Relaxed structures from a DFT study of an ordered alloy with Be on 1 of 16 Ru sites in Ru (P63/mmc); neutral Ru15Be cell of symmetry P-6m2, in tension along [0001]

They can include metastable forms, forms that only their symmetry keeps from distorting, and reference structures, such as a clean host or a free molecule. Many lattices were held, and may come from another functional.

The crystal with its guest (Ru15Be), relaxed in r2SCAN with the lattice free:
{"group": "P-6m2", "cell": {"a": 5.388, "c": 8.468}, "sites": [["Be", "1e", "2/3", "1/3", 0], ["Ru", "1f", "2/3", "1/3", 0.5], ["Ru", "2h", "1/3", "2/3", 0.2505], ["Ru", "3j", 0.168, 0.336, 0], ["Ru", "3k", 0.1668, 0.3336, 0.5], ["Ru", "6n", 0.3397, 0.1699, 0.2483]]}

The crystal with its guest (Ru15Be), relaxed in r2SCAN with its tensile strain held at 1% and its other strains free:
{"group": "P-6m2", "cell": {"a": 5.374, "c": 8.553}, "sites": [["Be", "1a", 0, 0, 0], ["Ru", "1b", 0, 0, 0.5], ["Ru", "2i", "2/3", "1/3", 0.2503], ["Ru", "3j", 0.5013, 0.0025, 0], ["Ru", "3k", 0.5002, 0.0005, 0.5], ["Ru", "6n", 0.1636, 0.3273, 0.2489]]}

The crystal with its guest (Ru15Be), relaxed in r2SCAN with its tensile strain held at 2.5% and its other strains free:
{"group": "P-6m2", "cell": {"a": 5.356, "c": 8.68}, "sites": [["Be", "1e", "2/3", "1/3", 0], ["Ru", "1f", "2/3", "1/3", 0.5], ["Ru", "2h", "1/3", "2/3", 0.25], ["Ru", "3j", 0.1678, 0.3356, 0], ["Ru", "3k", 0.1672, 0.3343, 0.5], ["Ru", "6n", 0.3388, 0.1694, 0.2499]]}

The crystal with its guest (Ru15Be), relaxed in r2SCAN with its tensile strain held at 5% and its other strains free:
{"group": "P-6m2", "cell": {"a": 5.329, "c": 8.892}, "sites": [["Be", "1e", "2/3", "1/3", 0], ["Ru", "1f", "2/3", "1/3", 0.5], ["Ru", "2h", "1/3", "2/3", 0.2488], ["Ru", "3j", 0.1675, 0.335, 0], ["Ru", "3k", 0.1677, 0.3355, 0.5], ["Ru", "6n", 0.3379, 0.1689, 0.252]]}

The crystal with its guest (Ru15Be), relaxed in r2SCAN with its tensile strain held at 7.5% and its other strains free:
{"group": "P-6m2", "cell": {"a": 5.305, "c": 9.104}, "sites": [["Be", "1a", 0, 0, 0], ["Ru", "1b", 0, 0, 0.5], ["Ru", "2i", "2/3", "1/3", 0.2457], ["Ru", "3j", 0.5003, 0.0006, 0], ["Ru", "3k", 0.5014, 0.0028, 0.5], ["Ru", "6n", 0.1651, 0.3303, 0.2554]]}

The crystal with its guest (Ru15Be), relaxed in r2SCAN with its tensile strain held at 10% and its other strains free:
{"group": "P-6m2", "cell": {"a": 5.281, "c": 9.315}, "sites": [["Be", "1a", 0, 0, 0], ["Ru", "1b", 0, 0, 0.5], ["Ru", "2i", "2/3", "1/3", 0.2352], ["Ru", "3j", 0.0018, 0.5009, 0], ["Ru", "3k", 0.5021, 0.0042, 0.5], ["Ru", "6n", 0.1659, 0.3318, 0.2609]]}

The crystal with its guest (Ru15Be), relaxed in r2SCAN with its tensile strain held at 15% and its other strains free:
{"group": "P-6m2", "cell": {"a": 5.232, "c": 9.739}, "sites": [["Be", "1a", 0, 0, 0], ["Ru", "1b", 0, 0, 0.5], ["Ru", "2i", "2/3", "1/3", 0.221], ["Ru", "3j", 0.0051, 0.5025, 0], ["Ru", "3k", 0.5032, 0.0063, 0.5], ["Ru", "6n", 0.1661, 0.3322, 0.2708]]}

The crystal with its guest (Ru15Be), relaxed in r2SCAN with its tensile strain held at 12.5% and its other strains free:
{"group": "P-6m2", "cell": {"a": 5.256, "c": 9.527}, "sites": [["Be", "1a", 0, 0, 0], ["Ru", "1b", 0, 0, 0.5], ["Ru", "2i", "2/3", "1/3", 0.2265], ["Ru", "3j", 0.0037, 0.5019, 0], ["Ru", "3k", 0.5027, 0.0055, 0.5], ["Ru", "6n", 0.166, 0.332, 0.266]]}

The crystal with its guest (Ru15Be), relaxed in r2SCAN with its tensile strain held at 17.5% and its other strains free:
{"group": "P-6m2", "cell": {"a": 5.208, "c": 9.95}, "sites": [["Be", "1a", 0, 0, 0], ["Ru", "1b", 0, 0, 0.5], ["Ru", "2i", "2/3", "1/3", 0.2156], ["Ru", "3j", 0.0058, 0.5029, 0], ["Ru", "3k", 0.5041, 0.0083, 0.5], ["Ru", "6n", 0.1662, 0.3323, 0.2762]]}

The crystal with its guest (Ru15Be), relaxed in PBEsol with the lattice free:
{"group": "P-6m2", "cell": {"a": 5.363, "c": 8.443}, "sites": [["Be", "1a", 0, 0, 0], ["Ru", "1b", 0, 0, 0.5], ["Ru", "2i", "2/3", "1/3", 0.2504], ["Ru", "3j", 0.5012, 0.0024, 0], ["Ru", "3k", 0.5001, 0.0001, 0.5], ["Ru", "6n", 0.1637, 0.3274, 0.2484]]}

The crystal with its guest (Ru15Be), relaxed in PBEsol with its tensile strain held at 1% and its other strains free:
{"group": "P-6m2", "cell": {"a": 5.35, "c": 8.528}, "sites": [["Be", "1a", 0, 0, 0], ["Ru", "1b", 0, 0, 0.5], ["Ru", "2i", "2/3", "1/3", 0.2502], ["Ru", "3j", 0.5011, 0.0022, 0], ["Ru", "3k", 0.5002, 0.0004, 0.5], ["Ru", "6n", 0.1639, 0.3278, 0.249]]}

The crystal with its guest (Ru15Be), relaxed in PBEsol with its tensile strain held at 2.5% and its other strains free:
{"group": "P-6m2", "cell": {"a": 5.332, "c": 8.654}, "sites": [["Be", "1a", 0, 0, 0], ["Ru", "1b", 0, 0, 0.5], ["Ru", "2i", "2/3", "1/3", 0.2499], ["Ru", "3j", 0.501, 0.002, 0], ["Ru", "3k", 0.5005, 0.001, 0.5], ["Ru", "6n", 0.1642, 0.3284, 0.2499]]}

The crystal with its guest (Ru15Be), relaxed in PBEsol with its tensile strain held at 5% and its other strains free:
{"group": "P-6m2", "cell": {"a": 5.305, "c": 8.865}, "sites": [["Be", "1a", 0, 0, 0], ["Ru", "1b", 0, 0, 0.5], ["Ru", "2i", "2/3", "1/3", 0.2488], ["Ru", "3j", 0.5007, 0.0015, 0], ["Ru", "3k", 0.501, 0.002, 0.5], ["Ru", "6n", 0.1647, 0.3294, 0.2521]]}

The crystal with its guest (Ru15Be), relaxed in PBEsol with its tensile strain held at 7.5% and its other strains free:
{"group": "P-6m2", "cell": {"a": 5.281, "c": 9.077}, "sites": [["Be", "1a", 0, 0, 0], ["Ru", "1b", 0, 0, 0.5], ["Ru", "2i", "2/3", "1/3", 0.2461], ["Ru", "3j", 0.5003, 0.0006, 0], ["Ru", "3k", 0.5012, 0.0024, 0.5], ["Ru", "6n", 0.1654, 0.3308, 0.2551]]}

The crystal with its guest (Ru15Be), relaxed in PBEsol with its tensile strain held at 10% and its other strains free:
{"group": "P-6m2", "cell": {"a": 5.258, "c": 9.288}, "sites": [["Be", "1e", "2/3", "1/3", 0], ["Ru", "1f", "2/3", "1/3", 0.5], ["Ru", "2h", "1/3", "2/3", 0.237], ["Ru", "3j", 0.166, 0.332, 0], ["Ru", "3k", 0.1684, 0.3367, 0.5], ["Ru", "6n", 0.3343, 0.1672, 0.2598]]}

The crystal with its guest (Ru15Be), relaxed in PBEsol with its tensile strain held at 15% and its other strains free:
{"group": "P-6m2", "cell": {"a": 5.208, "c": 9.71}, "sites": [["Be", "1a", 0, 0, 0], ["Ru", "1b", 0, 0, 0.5], ["Ru", "2i", "2/3", "1/3", 0.2219], ["Ru", "3j", 0.0043, 0.5022, 0], ["Ru", "3k", 0.5021, 0.0041, 0.5], ["Ru", "6n", 0.1665, 0.333, 0.2689]]}

The crystal with its guest (Ru15Be), relaxed in PBEsol with its tensile strain held at 17.5% and its other strains free:
{"group": "P-6m2", "cell": {"a": 5.185, "c": 9.921}, "sites": [["Be", "1a", 0, 0, 0], ["Ru", "1b", 0, 0, 0.5], ["Ru", "2i", "2/3", "1/3", 0.2168], ["Ru", "3j", 0.0049, 0.5024, 0], ["Ru", "3k", 0.5028, 0.0055, 0.5], ["Ru", "6n", 0.1665, 0.333, 0.274]]}

The crystal with its guest (Ru15Be), relaxed in PBEsol with its tensile strain held at 12.5% and its other strains free:
{"group": "P-6m2", "cell": {"a": 5.232, "c": 9.499}, "sites": [["Be", "1e", "2/3", "1/3", 0], ["Ru", "1f", "2/3", "1/3", 0.5], ["Ru", "2h", "1/3", "2/3", 0.2281], ["Ru", "3j", 0.1651, 0.3303, 0], ["Ru", "3k", 0.1687, 0.3373, 0.5], ["Ru", "6n", 0.334, 0.167, 0.2645]]}

The crystal with its guest (Ru15Be), relaxed in RPBE with the lattice free:
{"group": "P-6m2", "cell": {"a": 5.449, "c": 8.568}, "sites": [["Be", "1e", "2/3", "1/3", 0], ["Ru", "1f", "2/3", "1/3", 0.5], ["Ru", "2h", "1/3", "2/3", 0.2505], ["Ru", "3j", 0.168, 0.3359, 0], ["Ru", "3k", 0.1667, 0.3334, 0.5], ["Ru", "6n", 0.3399, 0.1699, 0.2482]]}

The crystal with its guest (Ru15Be), relaxed in RPBE with its tensile strain held at 1% and its other strains free:
{"group": "P-6m2", "cell": {"a": 5.436, "c": 8.654}, "sites": [["Be", "1e", "2/3", "1/3", 0], ["Ru", "1f", "2/3", "1/3", 0.5], ["Ru", "2h", "1/3", "2/3", 0.2503], ["Ru", "3j", 0.1679, 0.3358, 0], ["Ru", "3k", 0.1669, 0.3338, 0.5], ["Ru", "6n", 0.3395, 0.1697, 0.2488]]}

The crystal with its guest (Ru15Be), relaxed in RPBE with its tensile strain held at 2.5% and its other strains free:
{"group": "P-6m2", "cell": {"a": 5.417, "c": 8.782}, "sites": [["Be", "1e", "2/3", "1/3", 0], ["Ru", "1f", "2/3", "1/3", 0.5], ["Ru", "2h", "1/3", "2/3", 0.2499], ["Ru", "3j", 0.1677, 0.3355, 0], ["Ru", "3k", 0.1672, 0.3344, 0.5], ["Ru", "6n", 0.3388, 0.1694, 0.2498]]}

The crystal with its guest (Ru15Be), relaxed in RPBE with its tensile strain held at 5% and its other strains free:
{"group": "P-6m2", "cell": {"a": 5.391, "c": 8.996}, "sites": [["Be", "1e", "2/3", "1/3", 0], ["Ru", "1f", "2/3", "1/3", 0.5], ["Ru", "2h", "1/3", "2/3", 0.2488], ["Ru", "3j", 0.1675, 0.3349, 0], ["Ru", "3k", 0.1678, 0.3355, 0.5], ["Ru", "6n", 0.3377, 0.1689, 0.2519]]}

The crystal with its guest (Ru15Be), relaxed in RPBE with its tensile strain held at 7.5% and its other strains free:
{"group": "P-6m2", "cell": {"a": 5.367, "c": 9.21}, "sites": [["Be", "1e", "2/3", "1/3", 0], ["Ru", "1f", "2/3", "1/3", 0.5], ["Ru", "2h", "1/3", "2/3", 0.2454], ["Ru", "3j", 0.1669, 0.3338, 0], ["Ru", "3k", 0.168, 0.336, 0.5], ["Ru", "6n", 0.3362, 0.1681, 0.2554]]}

The crystal with its guest (Ru15Be), relaxed in RPBE with its tensile strain held at 10% and its other strains free:
{"group": "P-6m2", "cell": {"a": 5.343, "c": 9.425}, "sites": [["Be", "1e", "2/3", "1/3", 0], ["Ru", "1f", "2/3", "1/3", 0.5], ["Ru", "2h", "1/3", "2/3", 0.236], ["Ru", "3j", 0.1659, 0.3318, 0], ["Ru", "3k", 0.1685, 0.337, 0.5], ["Ru", "6n", 0.3349, 0.1675, 0.2604]]}

The crystal with its guest (Ru15Be), relaxed in RPBE with its tensile strain held at 15% and its other strains free:
{"group": "P-6m2", "cell": {"a": 5.294, "c": 9.853}, "sites": [["Be", "1e", "2/3", "1/3", 0], ["Ru", "1f", "2/3", "1/3", 0.5], ["Ru", "2h", "1/3", "2/3", 0.2213], ["Ru", "3j", 0.1643, 0.3287, 0], ["Ru", "3k", 0.1695, 0.339, 0.5], ["Ru", "6n", 0.3343, 0.1672, 0.2704]]}

The crystal with its guest (Ru15Be), relaxed in RPBE with its tensile strain held at 17.5% and its other strains free:
{"group": "P-6m2", "cell": {"a": 5.271, "c": 10.067}, "sites": [["Be", "1e", "2/3", "1/3", 0], ["Ru", "1f", "2/3", "1/3", 0.5], ["Ru", "2h", "1/3", "2/3", 0.2164], ["Ru", "3j", 0.1641, 0.3282, 0], ["Ru", "3k", 0.1704, 0.3408, 0.5], ["Ru", "6n", 0.3345, 0.1673, 0.2758]]}

The crystal with its guest (Ru15Be), relaxed in RPBE with its tensile strain held at 12.5% and its other strains free:
{"group": "P-6m2", "cell": {"a": 5.318, "c": 9.639}, "sites": [["Be", "1e", "2/3", "1/3", 0], ["Ru", "1f", "2/3", "1/3", 0.5], ["Ru", "2h", "1/3", "2/3", 0.2272], ["Ru", "3j", 0.1649, 0.3299, 0], ["Ru", "3k", 0.1691, 0.3381, 0.5], ["Ru", "6n", 0.3345, 0.1672, 0.2654]]}
